Calculated properties

[DFT-LDA] HgK2Te2 (C2/m), (010) surface, 10.6 Å thin film: theoretical band gap = 1.52 eV
[hybrid DFT (HSE06)] Ba2H2Se (P-3m1), (10-11) surface, 17.3 Å thin film: theoretical band gap = 2.70 eV
[DFT (r2SCAN)] Ca2CuPd2 (Immm), (100) surface, 8.5 Å thin film: theoretical band gap = 0.00 eV
[hybrid DFT (HSE06)] Ni3Ti5 (P4/mmm), (110) surface, 4.2 Å thin film: theoretical band gap = 0.00 eV
[DFT-LDA] Al3Rh2 (P-3m1), (10-10) surface, 10.8 Å thin film: theoretical band gap = 0.00 eV
[hybrid DFT (HSE06)] SrNiO3 (strontium nickelate) (Pnma), (001) surface, 8.0 Å thin film: theoretical band gap = 0.00 eV
[HSEsol] Nb2Ta6Ti (P-3m1), (10-10) surface, 8.0 Å thin film: theoretical band gap = 0.00 eV
[HISS] ordered Rb0.2K0.8F (C2/m), (010) surface, 7.6 Å thin film: theoretical band gap = 7.23 eV
[r2SCAN-L] AuAg4In (C2/m): theoretical band gap = 0.00 eV
[HSE12s] Cu2MoSe4 (I-42m), sheet, 3 layers: theoretical band gap = 1.61 eV
[evGW0@r2SCAN] In3GaAl4Sb3As5 (Pm): theoretical band gap = 1.05 eV
[HISS] SbSc4Te3 (I4/mmm), (100) surface, 5.8 Å thin film: theoretical band gap = 0.00 eV
[DFT-LDA] AgBS2 (C2/c), (001) surface, 4.6 Å thin film: theoretical band gap = 2.24 eV
[DFT (PBEsol)] Cu2PdSc2 (P4/mbm): theoretical band gap = 0.00 eV
[DFT-LDA] NiRh2Ti (P4/mmm): theoretical band gap = 0.00 eV
[vdW-DF2] Mo6TaTi2 (C2/m), (100) surface, 7.7 Å thin film: theoretical band gap = 0.00 eV
[hybrid DFT (HSE06)] Ba4PtP, (001) film, about 10 Å thick (on the ordered crystal's own axes): theoretical band gap = 0.00 eV
[DFT (PBEsol)] CdMg2Te4Zn (R3m), (11-20) surface, 6.7 Å thin film: theoretical band gap = 1.86 eV
[DFT (PBEsol)] Al2SeSn (I-42d): theoretical band gap = 0.86 eV
[DFT (r2SCAN)] β-tungsten, (311) surface, 5.1 Å thin film: theoretical band gap = 0.00 eV; vs experiment: bulk W (β, Pm-3n): band gap = 0 eV (a metal, no gap)
[DFT (r2SCAN)] PaCl4 (I41/amd), (001) surface, 7.5 Å film: theoretical band gap = 0.18 eV
[DFT (r2SCAN)] HfO8SiTi2 (Cmm2), (010) surface, 9.7 Å thin film: theoretical band gap = 1.46 eV
[DFT-LDA] Li4O5Se (C2/c): theoretical band gap = 2.76 eV
[hybrid DFT (HSE06)] MgPt2Y, film, in (110) orientation,, ~7 Å thick: theoretical band gap = 0.00 eV
[hybrid DFT (HSE06)] Cu5Pd2Rh (I4/mmm), (100) surface, 9.5 Å thin film: theoretical band gap = 0.00 eV
[DFT (r2SCAN)] AgY5 (P4/mmm), (101) surface, 13.6 Å thin film: theoretical band gap = 0.00 eV
[DFT (r2SCAN)] Sc2IrAl (P4/mmm), (110) surface, 7.0 Å film: theoretical band gap = 0.00 eV
[hybrid DFT (HSE06)] HfO4V (Pmmm), (001) surface, 10.0 Å thin film (remark: doubtful): theoretical band gap = 1.59 eV
[DFT (r2SCAN)] LiNaSe4V2 (C2/m): theoretical band gap = 0.41 eV
[HSE12s] CoCuPtTi (P21/m): theoretical band gap = 0.00 eV
[DFT (r2SCAN)] CdZn2STe2 (I-4m2): theoretical band gap = 1.29 eV
[DFT-LDA] Br6Li2Pd (P-31m), nanosheet, thickness 1 layer: theoretical band gap = 1.32 eV